DFT results

ordered Hf₀.₇₅Zr₀.₂₅O₂ [#121], conduction electrons | HSE06 + SOC | Seebeck coefficient at 600 K (doping 1e+18 per cm³) -700 μV/K | Seebeck coefficient at 600 K (doping 1e+19 per cm³) -502 μV/K | Seebeck coefficient at 600 K (doping 1e+20 per cm³) -312 μV/K | Seebeck coefficient at 600 K (doping 1e+21 per cm³) -147 μV/K
DyIr3B2 [P6/mmm], electrons | r²SCAN + SOC (remark: The undoped crystal's own electrons and holes change the coefficient by 10 μV/K or more up to 10²¹ per cm³ at 300 K, up to 10²¹ at 600 K and up to 10²¹ at 900 K, and the second set's often at heavier doping and lower temperature too. Those values hang on the overlap, and on giving electrons and holes the same relaxation time. r2SCAN can close a real gap. In the DFT code and without spin-orbit coupling, HSE06 gives these bands no gap) | Seebeck coefficient at 600 K (doping 1e+18 per cm³) -21 μV/K | Seebeck coefficient at 600 K (doping 1e+19 per cm³) -21 μV/K | Seebeck coefficient at 600 K (doping 1e+20 per cm³) -21 μV/K | Seebeck coefficient at 600 K (doping 1e+21 per cm³) -21 μV/K
Zn2GeSiN4 [I-42m], holes | HSE06 + SOC | Seebeck coefficient at 600 K (doping 1e+18 per cm³) 750 μV/K | Seebeck coefficient at 600 K (doping 1e+19 per cm³) 551 μV/K | Seebeck coefficient at 600 K (doping 1e+20 per cm³) 355 μV/K | Seebeck coefficient at 600 K (doping 1e+21 per cm³) 173 μV/K
ZnPbF₆ [#148], conduction electrons | r²SCAN + SOC | Seebeck coefficient at 600 K (doping 1e+18 per cm³) -530 μV/K | Seebeck coefficient at 600 K (doping 1e+19 per cm³) -334 μV/K | Seebeck coefficient at 600 K (doping 1e+20 per cm³) -152 μV/K | Seebeck coefficient at 600 K (doping 1e+21 per cm³) -43 μV/K
ZnBe2S3 [Fdd2], electrons | HSE06 + SOC | Seebeck coefficient at 600 K (doping 1e+18 per cm³) -529 μV/K | Seebeck coefficient at 600 K (doping 1e+19 per cm³) -336 μV/K | Seebeck coefficient at 600 K (doping 1e+20 per cm³) -175 μV/K | Seebeck coefficient at 600 K (doping 1e+21 per cm³) -56 μV/K
elpasolite ScKCs₂Cl₆ [#225], p-type conduction | r²SCAN + SOC | Seebeck coefficient at 600 K (doping 1e+18 per cm³) 798 μV/K | Seebeck coefficient at 600 K (doping 1e+19 per cm³) 599 μV/K | Seebeck coefficient at 600 K (doping 1e+20 per cm³) 401 μV/K | Seebeck coefficient at 600 K (doping 1e+21 per cm³) 202 μV/K
CaP2 [P21/c], electrons | HSE06 + SOC | Seebeck coefficient at 600 K (doping 1e+18 per cm³) -648 μV/K | Seebeck coefficient at 600 K (doping 1e+19 per cm³) -451 μV/K | Seebeck coefficient at 600 K (doping 1e+20 per cm³) -262 μV/K | Seebeck coefficient at 600 K (doping 1e+21 per cm³) -108 μV/K
TiKPSe₅ [#12], conduction electrons | HSE06 + SOC | Seebeck coefficient at 600 K (doping 1e+18 per cm³) -670 μV/K | Seebeck coefficient at 600 K (doping 1e+19 per cm³) -472 μV/K | Seebeck coefficient at 600 K (doping 1e+20 per cm³) -273 μV/K | Seebeck coefficient at 600 K (doping 1e+21 per cm³) -69 μV/K
SnBeAg₂S₄ [#121], p-type conduction | r²SCAN + SOC (remark: The undoped crystal's own electrons and holes change the coefficient by 10 μV/K or more up to 10¹⁹ per cm³ at 900 K, and the second set's often at heavier doping and lower temperature too. Those values, of which some even have their sign reversed, hang on the gap, and on giving electrons and holes the same relaxation time. r2SCAN usually makes a gap too narrow. HSE06 gives these bands a gap of 1.45 eV) | Seebeck coefficient at 600 K (doping 1e+18 per cm³) 710 μV/K | Seebeck coefficient at 600 K (doping 1e+19 per cm³) 518 μV/K | Seebeck coefficient at 600 K (doping 1e+20 per cm³) 323 μV/K | Seebeck coefficient at 600 K (doping 1e+21 per cm³) 147 μV/K
β-tin monoselenide, p-type conduction | HSE06 + SOC | Seebeck coefficient at 600 K (doping 1e+18 per cm³) 425 μV/K | Seebeck coefficient at 600 K (doping 1e+19 per cm³) 273 μV/K | Seebeck coefficient at 600 K (doping 1e+20 per cm³) 147 μV/K | Seebeck coefficient at 600 K (doping 1e+21 per cm³) 49 μV/K
PbB2O3F2 [P31m], electrons | HSE06 + SOC | Seebeck coefficient at 600 K (doping 1e+18 per cm³) -763 μV/K | Seebeck coefficient at 600 K (doping 1e+19 per cm³) -565 μV/K | Seebeck coefficient at 600 K (doping 1e+20 per cm³) -368 μV/K | Seebeck coefficient at 600 K (doping 1e+21 per cm³) -181 μV/K
CsPb(CO3)F [P-6m2], electrons | HSE06 + SOC | Seebeck coefficient at 600 K (doping 1e+18 per cm³) -619 μV/K | Seebeck coefficient at 600 K (doping 1e+19 per cm³) -422 μV/K | Seebeck coefficient at 600 K (doping 1e+20 per cm³) -232 μV/K | Seebeck coefficient at 600 K (doping 1e+21 per cm³) -93 μV/K
AlZn₂AsO₆ [#15], p-type conduction | HSE06 + SOC | Seebeck coefficient at 600 K (doping 1e+18 per cm³) 811 μV/K | Seebeck coefficient at 600 K (doping 1e+19 per cm³) 613 μV/K | Seebeck coefficient at 600 K (doping 1e+20 per cm³) 414 μV/K | Seebeck coefficient at 600 K (doping 1e+21 per cm³) 215 μV/K
Ca3MoO6 [C2/m], holes | HSE06 + SOC (remark: The holes are so heavy that they may hop rather than move in bands, which the calculation assumes) | Seebeck coefficient at 600 K (doping 1e+18 per cm³) 857 μV/K | Seebeck coefficient at 600 K (doping 1e+19 per cm³) 658 μV/K | Seebeck coefficient at 600 K (doping 1e+20 per cm³) 460 μV/K | Seebeck coefficient at 600 K (doping 1e+21 per cm³) 261 μV/K
SnRhCuS₄ [#74], p-type conduction | r²SCAN + SOC (remark: The undoped crystal's own electrons and holes change the coefficient by 10 μV/K or more up to 10¹⁸ per cm³ at 600 K and up to 10¹⁹ at 900 K, and the second set's often at heavier doping and lower temperature too. Those values, of which some even have their sign reversed, hang on the gap, and on giving electrons and holes the same relaxation time. r2SCAN usually makes a gap too narrow. HSE06 gives these bands a gap of 1.55 eV) | Seebeck coefficient at 600 K (doping 1e+18 per cm³) 687 μV/K | Seebeck coefficient at 600 K (doping 1e+19 per cm³) 501 μV/K | Seebeck coefficient at 600 K (doping 1e+20 per cm³) 309 μV/K | Seebeck coefficient at 600 K (doping 1e+21 per cm³) 152 μV/K
CaBaGeO₄ [#11], conduction electrons | HSE06 + SOC | Seebeck coefficient at 600 K (doping 1e+18 per cm³) -481 μV/K | Seebeck coefficient at 600 K (doping 1e+19 per cm³) -286 μV/K | Seebeck coefficient at 600 K (doping 1e+20 per cm³) -116 μV/K